Computed values

[DFT-r2SCAN] H interstitial in amorphous In-Ge-O (In:Ge = 5:1) (remark: a learned potential made the glass; not checked against measurements; leaves out levels buried in the valence band; some of its traps are shallow in r2SCAN, and may ionise in a larger cell): standard deviation over sites of the occupied Kohn-Sham defect level, charge -1, hydroxyl beside two trapped electrons = 0.23 eV
[DFT-r2SCAN] H interstitial in amorphous In-Nb-O (In:Nb = 5:1) (remark: a learned potential made the glass; not checked against measurements; leaves out levels buried in the valence band; some of its traps are shallow in r2SCAN, and may ionise in a larger cell): standard deviation over sites of the occupied Kohn-Sham defect level, charge -1, hydroxyl beside two trapped electrons = 0.25 eV
[DD-PBE0] H_O in a-InWO (In:W = 14:1) (remark: a learned potential made the glass; not checked against measurements; leaves out levels buried in the valence band; some of its traps are shallow in r2SCAN, and may ionise in a larger cell): standard deviation across sites of the occupied Kohn–Sham defect state energy, in the -1 charge state = 0.41 eV
[HSE06 (relaxed in HSE06)] an O vacancy in amorphous Sn-Zn oxide (Sn:Zn = 1:1) (remark: a learned potential made the glass; probably too shallow; leaves out levels buried in the valence band; some of its traps are shallow in r2SCAN, and may ionise in a larger cell): standard deviation across sites of the occupied Kohn–Sham defect state energy, in the 0 charge state = 0.40 eV